First-principles data

Crystal & Space group & Theory & N(E$_{F}$) [per eV per atom] \\
\hline
BaAg2Al & R-3m & r2SCAN meta-GGA & 0.50 \\
Ge4 La3 & Immm, no. 71 & r2SCAN meta-GGA & 0.48 \\
Si11 Y8 & Imm2, no. 44 & r2SCAN meta-GGA & 0.38 \\
Cd3 Cs4 F12 Na1 & Im$\bar{3}$m, no. 229 & r2SCAN meta-GGA & 0.33 \\
As1 Ni1 Pd1 & P$\bar{6}$2m, no. 189 & r2SCAN meta-GGA & 0.62 \\
Ir2 Mg1 O6 Pd1 & Cmmm, no. 65 & r2SCAN meta-GGA & 0.41 \\
Al2 Cu4 Pa1 & I4/mmm, no. 139 & r2SCAN meta-GGA & 0.51 \\
Au2 Ca3 & P4/mbm, no. 127 & r2SCAN meta-GGA & 0.68 \\
Fe1 Si1 V2 & Ama2, no. 40 & r2SCAN meta-GGA & 0.67 \\
Ag15 In1 Mg4 & P4/mmm, no. 123 & r2SCAN meta-GGA & 0.29 \\
Ni5 Sn7 & I4mm, no. 107 & r2SCAN meta-GGA & 0.35 \\
As1 Pd1 Rh1 & F$\bar{4}$3m, no. 216 & r2SCAN meta-GGA & 0.60 \\
As1 Co2 P1 Sr1 & I4mm, no. 107 & r2SCAN meta-GGA & 0.50 \\
SrHfBi2 & R-3m & r2SCAN+rVV10 & 0.18 \\
ordered Hf$_{0.2}$Zr$_{0.8}$Co & P4/mmm, no. 123 & r2SCAN meta-GGA & 0.50 \\
CaTaAs2 & R-3m & r2SCAN meta-GGA & 0.49 \\
Cu1 Sc1 Se3 Tl1 & P2$_{1}$/m, no. 11 & r2SCAN+rVV10 & 0.44 \\
Ga4 Pd1 Pt3 & R3, no. 146 & r2SCAN meta-GGA & 0.21 \\
Y3RuRh2 & P4/mmm & r2SCAN meta-GGA & 0.38 \\
TiCuAl & P-62m & r2SCAN meta-GGA & 0.69 \\
As2 S1 Te3 Y6 & C2/m, no. 12 & r2SCAN+rVV10 & 0.33 \\
Bi3 Pd12 Zr1 & P4/mmm, no. 123 & r2SCAN meta-GGA & 0.71 \\
CaMgRh & P-62m & r2SCAN meta-GGA & 0.41 \\
Ga3 Ni2 Y1 & P6/mmm, no. 191 & r2SCAN meta-GGA & 0.43 \\